Calculations on gaseous SeMe(tBu)⁺ (doublet, cation of: (tert-butyl)(methyl)selenium) with ωB97X-D3(BJ) yield a Hirshfeld charge on the Se atom of 0.51 e, a Hirshfeld charge on the methyl ligand of 0.19 e, a Hirshfeld charge on the tert-butyl ligand of 0.30 e, a Hirshfeld spin population on the Se atom of 0.85, a Hirshfeld spin population on the methyl ligand of 0.08 and a Hirshfeld spin population on the tert-butyl ligand of 0.08.
Calculations on the reaction O-Ta(NtBu)(NEt2)2* + H2O → O-Ta(NtBu)(NEt2)(OH)* + HNEt2 (co-reactant's ligand exchange; following O-H* + Ta(NtBu)(NEt2)3 → O-Ta(NtBu)(NEt2)2* + HNEt2; the grafted Ta is bonded to two O of the surface) on m-HfO₂(1̄11) surface with mixed hydroxylation, 2.3 bridging and 2.3 terminal OH per nm² (1.31 nm² simulation cell) with r2SCAN+rVV10 yield a zero-point correction to the activation barrier (from the adsorbed state) of -0.11 eV, a zero-point correction to the transition-state energy (relative to the separated reactants) of 0.01 eV, a zero-point correction to the adsorption energy before reaction of 0.13 eV and a zero-point correction to the reaction energy (from the separated reactants to the separated products) of 0.12 eV.
With DFT (r2SCAN), we obtain for Li at the Ti position (LiTi) in titanium carbosilicide in P6₃/mmc, no. 194 (lowest-energy inequivalent site) (remark: not checked against measurements) a solution energy (against bulk Li and bulk Ti) of 3.05 eV.
With DFT (PBEsol), we obtain for the band of the Zn-O stretch of O bonded to Ga, In and Zn (mixed with the In-O stretch of O bonded to Ga, In and Zn; skeletal bend at Ga bonded to five O; one mode per cell) at the reacting site before the step O-H* + O-ZnEt* → (O)2Zn* + C2H6 (earlier: ZnEt2 binds at O-H and loses Et as C2H6) on a-InGaZnO₄ terminated by OH at an areal density of 6.9 nm⁻² (slab model with a cell area of 1.2 nm²) (remark: such values missed their lab check in r2SCAN+rVV10; one small patch, and a learned potential made the glass) a harmonic wavenumber of 678 cm-1.
Calculations on F on N's site next to Zn on Ga's site in wurtzite GaN in P63mc (charge 0, spin 1/2, about C1 symmetry, nucleus: Zn with 3 N at 1.96 to 1.98 Å and 1 F at 2.20 Å, part of the defect, 3.43 Å from the atom with the most spin) with hybrid DFT (HSE06) (remark: this charge is never the stable one) yield a quadrupole coupling eQVzz/h of ⁶⁷Zn of 53.8 MHz, a field-gradient asymmetry η of 0.03, a net spin on the atom (in its Voronoi cell) of 0.026 electrons, a net s spin on the atom (in its PAW sphere) of 0.001 electrons, a net p spin on the atom (in its PAW sphere) of 0.006 electrons and a net d spin on the atom (in its PAW sphere) of 0.001 electrons.
Calculations on the reaction Ru(EtCp)(dmpd)* + H* → Ru(dmpd)* + EtCpH* on Ru(10-11) (EtCpH: 1-ethylcyclopentadiene, dmpd: 2,4-dimethylpentadienyl) with harmonic transition-state theory on RPBE//rev-vdW-DF2 (remark: the path may rise further; only an estimate, as no saddle converged) yield a log10 of the forward rate constant in s⁻¹ (200 °C, per site at unit coverages) of -3.0, a log10 of the forward rate constant in s⁻¹ (300 °C, per site at unit coverages) of 0.0, a log10 of the forward rate constant in s⁻¹ (400 °C, per site at unit coverages) of 2.1 and a log10 of the backward rate constant in s⁻¹ (300 °C, per site at unit coverages) of -15.0.
With HSE06 on r2SCAN geometries, we obtain for a Ga atom (bonded to 4 O at 1.84 to 1.91 Å) in non-crystalline Ga-Zn oxide of metal composition Ga:Zn = 1:2 (pristine, quenched model 5) (remark: such values missed their lab check; a learned potential made the glass; the sign means little, as η is near 1) a quadrupole coupling C_Q of ⁷¹Ga of 15.8 MHz.
With HSE06-D3(BJ)//r2SCAN+rVV10 with a ωB97M-V cluster correction, we obtain for the reaction O-H* + Sn(iPr)(NMe2)3 → O-Sn(iPr)(NMe2)2* + HNMe2 (first ligand exchange) on α-cristobalite SiO₂(101) surface with 4.9 single silanol groups/nm² (computational cell spanning 1.63 nm^2) (remark: not checked against measurements; other bonds change too) a reaction energy (from the separated reactants to the separated products) of -1.47 eV, a reaction energy (from the separated reactants to the adsorbed products, before desorption) of -2.05 eV and a desorption energy of the gaseous product of 0.58 eV.
Calculations on an O atom (bonded to 2 Ga and 1 Zn; 3.47 Å from the defect) at interstitial H (charge -1; as a hydroxyl; nearest metals Ga at 2.3 Å, Ga at 2.4 Å, Ga at 2.6 Å, Ga at 2.7 Å and Zn at 3.1 Å) in non-crystalline Ga-Zn oxide of metal composition Ga:Zn = 5:1 with DFT (r2SCAN) (remark: not checked against measurements; a learned potential made the glass; metals trap two of the electrons; without the cell's charged background, about 0.2 eV higher per unit of positive charge; with the core hole its sign may differ) yield an initial-state O 1s binding-energy shift (relative to its element's mean in the defect-free film) of -0.06 eV and an initial-state O 1s binding-energy shift (relative to the same atom without the defect) of 0.00 eV.
Calculations on a Ti atom (bonded to 3 N at 2.00 to 2.09 Å, 1 F at 2.12 Å and 1 O at 2.19 Å; bonded to the added F; in the electrode's outer plane that the polarization points away from) at interstitial F (2.1 Å into the orthorhombic Hf0.5Zr0.5O2 from the electrode's outer plane that the polarization points away from) in a stack of TiN(111)/orthorhombic Hf₀.₅Zr₀.₅O₂/TiN(111) stack with 5.6 additional O atoms per nm² with PBEsol ΔSCF on r2SCAN geometries (remark: atoms' shifts narrowly missed their lab check; one small model of the interface; the oxide has a head-to-head domain wall) yield a core-level Ti 2p binding-energy shift (relative to the same atom without the defect) of -0.13 eV, an initial-state part of the Ti 2p shift (relative to the same atom without the defect) of -0.15 eV and a final-state (screening) part of the Ti 2p shift (relative to the same atom without the defect) of 0.02 eV.
Calculations on a vacancy–vacancy defect pair (VGa–VP) in zincblende gallium monophosphide in F4̄3m, no. 216 (charge -2, atom: Ga with 3 P at 2.41 to 2.49 Å and 1 Ga at 2.96 Å, 2.0 Å from the defect) with HSE06 ΔSCF on r2SCAN geometries (remark: such values missed their lab check, which had only other elements; one k-point can split like atoms by about 0.3 eV) yield a core-level Ga 2p binding-energy shift (relative to the perfect crystal) of -0.62 eV.
With DFT (r2SCAN), we obtain for P on W's site in amorphous Ta40W35Si25 (mean over sites) (remark: not checked against measurements; a learned potential made the glass; only 1 site gave a value; sites were chosen for an easy hop of the host's atom) a binding energy to a neighbouring W vacancy (positive if they attract) of 0.55 eV and an activation energy of the vacancy hop relative to W's own (barrier difference less binding) of -1.73 eV.
Calculations on a Ge adatom on W(211) with transition-state theory on r2SCAN+rVV10 with PBEsol's prefactor (remark: this method missed its lab check on barriers; the program warned about an electronic state; the slab's magnetism may be an artefact) yield a rate per path of hopping in the second easiest direction (25 °C) of 2.3e-15 s⁻¹, a rate per path of hopping in the second easiest direction (100 °C) of 6.3e-10 s⁻¹, a rate per path of hopping in the second easiest direction (250 °C) of 0.0010 s⁻¹ and a rate per path of hopping in the second easiest direction (400 °C) of 2.8 s⁻¹.
Calculations on the reactant complex of the gas-phase oxidative addition WCp2 + Cl2 → WCp2Cl2 (triplet multiplicity) with ωB97M-V//ωB97X-D3(BJ) (remark: not checked against measurements; strong spin-orbit coupling is left out) yield an enthalpy at 298 K relative to the separated reactants of -9.0 kJ/mol.
Calculations on an O atom (in C4H13N2OZr; bonded to H and Zr; accepting an H bond from O) of the adsorbed product of the step O-Zr(NMe2)3* + H2O → O-Zr(NMe2)2(OH)* + HNMe2 (earlier: Zr(NMe2)4 binds at O-H and loses NMe2 as HNMe2) on hydroxylated hexagonal La2O3(0001), with 10.0 OH per nm² (coverage 0.83 per nm²) with HSE06 ΔSCF on r2SCAN+rVV10 geometries (remark: its lab check passed, but had no case like this; one of several forms of this termination; the surface is metastable, as it has a lower form; the product may have lower forms; a little less sure, as it converged slowly) yield a core-level O 1s binding energy (from the vacuum level of the adsorbate-free surface, calibrated to one measured line) of 534.25 eV.
With r2SCAN+rVV10, we obtain for one S atom on free-standing graphene with a single C vacancy whose 3 rim atoms are replaced by N (remark: bonds of the sheet break open; the atom probably desorbs more easily than it passes) a zero-point correction to the barrier to pass through the sheet from where it lands of -0.01 eV.
Calculations on an O atom (neighbours Zn at 2.00 Å (which has 4 O), In at 2.05 Å (3 O), In at 2.18 Å (6 O), In at 2.26 Å (6 O); 3.74 Å from the defect) at an O vacancy holding one H (charge 0; as H on metal; the missing O was bonded to 2 In and 1 Zn; nearest metals Zn at 1.9 Å, In at 2.1 Å, In at 2.9 Å, In at 3.2 Å and In at 3.4 Å) in non-crystalline In-Zn oxide of metal composition In:Zn = 1:1 with HSE06 on r2SCAN geometries (remark: a learned potential made the glass; it may ionize in a larger cell; this form is never the stable one in HSE06) yield a net s spin on the atom (in its PAW sphere) of 0.005 electrons and a net p spin on the atom (in its PAW sphere) of 0.042 electrons.
With TASK, we obtain for interstitial H near the interface of HfO2 on Si(001) (0.1 Å into the amorphous HfO2 from interface 2, the lower (001) face of Si against HfO2, bonded to 2 Si at charge +1, bonded to 1 Si at charge -1) (remark: one site in one model; shallow levels aren't counted) a stable charge with the Fermi level at the VBM of Si of 1 e and a stable charge with the Fermi level at the CBM of Si of -1 e.
With DFT (r2SCAN), we obtain for a free-standing (110) slab, 2.94 nm thick, of moly disilicide in I4/mmm, no. 139 (13 layers of atoms, upper face decorated with ordered fluorine adatoms (5.6 nm⁻²), J ∥ [11̄0], T = 300 K) (remark: not checked against measurements) a ballistic conductance per width of 7.45 G₀/nm, a ballistic conductance per cross-sectional area of 0.196 ×10¹⁵ S/m², a ratio to the bulk's ballistic conductance per area of 1.74, a ratio to the bulk's conductivity (at the same constant relaxation time) of 1.23 and a ratio to the clean film's ballistic conductance (along the same crystal direction) of 0.926.
With PBEsol ΔSCF on HSE06 geometries, we obtain for a Hf atom (bonded to 5 O at 1.94 to 2.12 Å; 3.2 Å from the defect's centre; 1.4 Å into the amorphous HfO2 from the interface) at an O vacancy with added 2 H (charge +4; 0.3 Å into the amorphous HfO2 from the interface) in a stack of a-HfO₂ on a-SiO₂ (remark: atoms' shifts narrowly missed their lab check; one small model of the interface; includes a wider rearrangement of the stack; an unsure alignment; the passivant doesn't stay bonded at the defect; the frozen core made Hf's shifts 21% too large in test molecules) a core-level Hf 4f binding-energy shift (relative to the mean line inside the amorphous HfO2 without the defect) of 1.13 eV, an initial-state part of the Hf 4f shift (relative to the mean line inside the amorphous HfO2 without the defect) of 1.02 eV and a final-state (screening) part of the Hf 4f shift (relative to the mean line inside the amorphous HfO2 without the defect) of 0.11 eV.
With harmonic transition-state theory on RPBE//rev-vdW-DF2, we obtain for the reaction AlH3(N(CH3)3)* → AlH3* + N(CH3)3* on Al-terminated γ-TiAl(110) precovered with 6.6 I per nm² (periodic surface cell of 1.37 square nanometres) (remark: the layer rearranges into a higher form than its reference, and a lower one may exist; it may split as it lands; the surface itself rearranges; may include a further rebuilding of the surface; no saddle, and the path may rise further; may be too fast, as any rise to the separated fragments isn't counted; the reactant is unbound in this method, so this means little) a log10 of the forward rate constant in s⁻¹ (200 °C) of 8.7, a log10 of the forward rate constant in s⁻¹ (300 °C) of 9.6 and a log10 of the forward rate constant in s⁻¹ (400 °C) of 10.3.
With DD-PBE0 on HSE06 geometries, we obtain for Cr on Si's site in 3C-SiC in F-43m (3C polytype, charge +1, spin 1/2, about D2d symmetry, nucleus: C with 4 Si at 1.88 to 1.89 Å, 3.62 Å from the atom with the most spin, mean of 8 alike) an isotropic ¹³C hyperfine coupling a of 0.61 MHz, an axial ¹³C hyperfine coupling b (A∥ = a + 2b) of 0.48 MHz and a net spin on the atom (in its Voronoi cell) of 0.000 electrons.
Calculations on MnP-type RhSi(011), Si termination, with N in a subsurface interstitial site (axis convention b < a < c, 5.1 N atoms per nm² (4 per cell), most weakly bound atom in the most stable site within the top 2.15 Å below the surface, other atoms of the layer left on the surface) with rev-vdW-DF2 yield a height of N above the clean surface's top atoms of -1.74 Å, a distance from N to the nearest Si of 1.79 Å, a distance from N to the nearest Rh of 2.05 Å, a distance from N to the nearest other N of the layer of 2.79 Å and a Bader charge of N of -1.67 e.
Calculations on EtSH adsorbed on Ge(100)-(2×1), with one SH and one H on each dimer, and every SH on the same side of the row (coverage 0.78 per nm², intact) with HSE06-D3//r2SCAN+rVV10 (remark: not checked against measurements) yield an adsorption energy (negative if bound) of -0.50 eV.
Calculations on the gas-phase dissociative ionization e⁻ + Co(acac)(CO) → Co(acac)⁺ + CO + 2 e⁻ (acac: acetylacetonato) with r2SCAN-D4//ωB97X-D3(BJ) (remark: not checked against measurements) yield a thermochemical threshold energy at 0 K of 8.95 eV.
With r2SCAN on HSE06 geometries, we obtain for a Si–C defect pair (Si_C–Cᵢ) in cubic diamond (carbon) (charge +1, spin 1/2, about Cs symmetry, nucleus: C with 3 C at 1.52 to 1.53 Å and 1 Si at 1.76 Å, 4.04 Å from the atom with the most spin) a net spin on the atom (in its Voronoi cell) of 0.022 electrons.
Calculations on a single H atom interacting with a perfect free-standing monolayer of 1H-WS₂ with HSE06-D3(BJ) on r2SCAN+rVV10 geometries (remark: r2SCAN+rVV10 missed the one such barrier measured; bonds of the sheet break open; partly strain, at r2SCAN+rVV10's lattice constant) yield an energy relative to the free atom (at the transition state for passing through) of 0.63 eV and an energy relative to ½ H2 (at the transition state for passing through) of 2.89 eV.
With DFT (r2SCAN), we obtain for a Ga atom (bonded to 4 O; 3.84 Å from the defect) at an O vacancy with one H 2.9 Å away (charge -1; as H on metal; the missing O was bonded to 1 In, 1 Ga and 2 Zn; the metals nearest to the vacant site are Ga at 1.7 Å, In at 1.9 Å, Zn at 2.2 Å, Zn at 2.3 Å and In at 3.6 Å) in amorphous oxide with a metal composition of In:Ga:Zn = 3:2:1 (remark: not checked against measurements; a learned potential made the glass; it may ionize in a larger cell; metals trap two of the electrons, and in HSE06 such forms are almost never as stable as charge +1; without the cell's charged background, about 0.2 eV higher per unit of positive charge; with the core hole its sign may differ) an initial-state Ga 1s binding-energy shift (relative to its element's mean in the defect-free film) of -0.17 eV and an initial-state Ga 1s binding-energy shift (relative to the same atom without the defect) of 0.03 eV.
Calculations on interstitial Pd (Pdᵢ) in hafnium zirconate in P1̄, no. 2 (atomically ordered alloy) with DFT (r2SCAN) yield a Bader charge of the Pd atom (defect charge +3) of 1.06 e, a Bader charge of the Pd atom (defect charge +2) of 0.78 e, a Bader charge of the Pd atom (defect charge +1) of 0.45 e, a Bader charge of the Pd atom (defect charge 0) of 0.05 e, a Bader charge of the Pd atom (defect charge -2) of -0.60 e and a Bader charge of the Pd atom (defect charge -3) of -0.72 e.
Calculations on a bilayer of PtSSe (S-Pt-Se from the bottom) on PtSSe (Se-Pt-S from the bottom) in AcB BcA stacking (site letters run upward through the stack, cations lowercase and anions uppercase) with rev-vdW-DF2 (remark: not checked against measurements; sensitive to the choice of valence shells) yield an energy relative to AcB CaB stacking of 128.44 meV per unit cell and an interlayer spacing between the facing atomic planes of 3.613 Å.
Calculations on the reaction CH3* → CH2* + H* on Ni-terminated δ-Ni2Si(100) (axes b < a < c) precovered with 7.6 CH3 per nm² (periodic surface cell of 1.05 square nanometres) with RPBE//rev-vdW-DF2 (remark: not checked against measurements; the layer rearranges into a higher form than its reference, and a lower one may exist; the search may have missed a lower arrangement of the layer) yield a reaction energy (each species adsorbed separately) of 0.36 eV.
Calculations on Ni diffusing by the vacancy mechanism in rhodium aluminide in Pm3̄m, no. 221 (substitutional on the Rh site, paired with a Rh vacancy, chemical potentials limited by the elemental phases or spontaneous vacancy formation, competing compounds neglected) with PBEsol on r2SCAN geometries (remark: the same calculation in r2SCAN missed its lab check; an upper bound; diffusion in real samples may be far faster) yield an activation energy of diffusion with equilibrium vacancies (Rh-rich) of 5.33 eV and an activation energy of diffusion with equilibrium vacancies (Al-rich) of 3.39 eV.